Simulation summary

Calculations on NaIn2Br3 (Immm, orthorhombic) (Imm2-ordered) with HSE06 hybrid DFT yield a volumetric mass density of 4.006 g/cm³ and an average nearest-neighbor distance ⟨dNN⟩ of 3.123 Å. Calculations on Tl2MnF6 (P-3m1) with DFT (PBEsol) yield a lowest optical phonon frequency at Γ (imaginary shown as negative) of 34.93 1/cm. Calculations on Ba3SrGe2O6 (P-3m1, trigonal) (+2% biaxial strain in (10-10), no Poisson relaxation) with B1WC yield a calculated E_gap of 3.12 eV. Calculations on NiV2O6 (nickel metavanadate) (Cmmm, orthorhombic) with r2SCAN meta-GGA yield a volumetric mass density of 4.889 g/cm³, an average nearest-neighbor distance ⟨dNN⟩ of 1.841 Å, an a-axis lattice constant of 6.301 Å, a lattice parameter b of 6.431 Å, a lattice parameter c of 8.601 Å and a ⟨dNN⟩ (V site, 6-fold coordination) of 1.880 Å.